compound	space group	system	method	result
monoclinic In₃Al₃As₂Sb₄	Cm	+1.5% uniaxial strain along [001]	GGA-PBE	maximum first-shell bond length around aluminum 2.798 angstrom; average lateral strain -0.401 %
monoclinic Ga₂AlBAs₄	Pm	-1.5% uniaxial strain along [100]	GGA-PBE	maximum first-shell bond length around aluminum 2.460 angstrom; average lateral strain 0.467 %
monoclinic InGa₂AlSb₄	Cm	+0.5% uniaxial strain along [100]	GGA-PBE	maximum first-shell bond length around aluminum 2.727 angstrom; average lateral strain -0.104 %
MoAlB MAB phase	Cmcm	-	r²SCAN	maximum first-shell bond length around aluminum 2.305 angstrom
Ga2AlSb3	Imm2	-1% uniaxial strain along [100]	GGA-PBEsol	maximum first-shell bond length around aluminum 2.670 angstrom; average lateral strain 0.244 %
monoclinic GaAlSb₂	Cm	-1% biaxial strain in the (001) plane	GGA-PBE	maximum first-shell bond length around aluminum 2.921 angstrom; (001) out-of-plane strain 0.758 %
monoclinic ScAlO₃	Cm	-0.75% biaxial strain in the (100) plane	GGA-PBEsol	maximum first-shell bond length around aluminum 2.122 angstrom; (100) out-of-plane strain 0.839 %
monoclinic AsAl₂BN₄	Cm	at 2 GPa	GGA-PBEsol	maximum first-shell bond length around aluminum 1.924 angstrom; dilatation ΔV/V -1.048 %
orthorhombic AlB₇N₈	Fmm2	at 2 GPa	r²SCAN+D3(BJ)	maximum first-shell bond length around aluminum 1.648 angstrom; dilatation ΔV/V -4.560 %
orthorhombic AlH₃	Pnnm	-3% biaxial strain in the (010) plane	GGA-PBEsol	maximum first-shell bond length around aluminum 1.782 angstrom; (010) out-of-plane strain 1.620 %
monoclinic Ga₂Al₂N₃As	Pm	-1% uniaxial strain along [100]	GGA-PBEsol	maximum first-shell bond length around aluminum 2.016 angstrom; average lateral strain 0.231 %
orthorhombic Al₄P₂AsSb	Pmm2	+2% uniaxial strain along [010]	GGA-PBEsol	maximum first-shell bond length around aluminum 2.633 angstrom; average lateral strain -0.538 %